Simulation summary

Calculations on dissolved Na in Ni3Si (Pm-3m) (rich limits set by the pure elements or spontaneous vacancies, ignoring other compounds) with optB86b-vdW on r2SCAN geometries (remark: not checked against measurements) yield an equilibrium interstitial diffusion activation energy Q in the Ni-rich limit, measured from its lowest-energy site of 5.13 eV and an equilibrium interstitial diffusion activation energy Q in the Si-rich limit, measured from its lowest-energy site of 4.95 eV.
With PBEsol on r2SCAN geometries, we obtain for Re in solid solution in hexagonal TaN (P6̄m2) (element-rich limits at μ_i = μ_i(pure element) or where a vacancy formation energy reaches zero, other compounds neglected) (remark: not checked against measurements) an equilibrium interstitial diffusion activation energy Q in the Ta-rich limit, measured from its lowest-energy site of 11.92 eV and an equilibrium interstitial diffusion activation energy Q in the N-rich limit, measured from its lowest-energy site of 14.59 eV.
With PBEsol on r2SCAN geometries, we obtain for V in solid solution in hexagonal ZrB₂ (P6/mmm) (element-rich limits at μ_i = μ_i(pure element) or where a vacancy formation energy reaches zero, other compounds neglected) (remark: not checked against measurements; may not be converged with the cell's size; this route is in doubt) an equilibrium interstitial diffusion activation energy Q in the Zr-rich limit, measured from its lowest-energy site of 9.12 eV and an equilibrium interstitial diffusion activation energy Q in the B-rich limit, measured from its lowest-energy site of 12.36 eV.
With RPBE on r2SCAN geometries, we obtain for Re in solid solution in orthorhombic RhSi (Pnma) (element-rich limits at μ_i = μ_i(pure element) or where a vacancy formation energy reaches zero, other compounds neglected) (remark: not checked against measurements) an equilibrium interstitial diffusion activation energy Q in the Rh-rich limit, measured from its lowest-energy site of 3.53 eV and an equilibrium interstitial diffusion activation energy Q in the Si-rich limit, measured from its lowest-energy site of 5.11 eV.